Simulation summary

compound; case; functional; remark; intensity-weighted band centre (harmonic) [cm⁻¹]; harmonic frequency with H replaced by D [cm⁻¹]
(101) surface of α-cristobalite SiO2 with 4.9 Q³ silanols/nm²; "band of the Si-O stretch of OH bonded to Si (mixed with the bend of OH bonded to Si; motion of the slab's own bonds; 9 modes per cell) at the reacting site before the step O-H* + Si(nPr)(OMe)3 → O-Si(nPr)(OMe)2* + MeOH, 1.6 nm² surface cell"; r2SCAN+rVV10; such values missed their lab check in r2SCAN+rVV10; 920; 873